DFT results

With r2SCAN+rVV10, we obtain for the yttrium mercury sulfide Y2HgS4 (space group No. 227) an average volume per atom of 25.2 Å³ per atom. With DFT-r2SCAN, we obtain for Cu3Se2S (space group No. 63) an average volume per atom of 18.5 Å³ per atom. Calculations on intermetallic Sr3ScSn6 (space group No. 167) with DFT-r2SCAN yield an average volume per atom of 30.2 Å³ per atom. With r2SCAN+rVV10, we obtain for Ca3TeS2 (space group No. 71) an average volume per atom of 25.9 Å³ per atom.